## Ga₃Al₂N₂As₃ (Cm)
SevenNet-0 (machine-learned potential) results
formation energy: -0.30 eV per atom

## KScTe₂ (R-3m)
AM05 results
lowest zone-centre optic mode frequency (negative when imaginary): 90.27 cm-1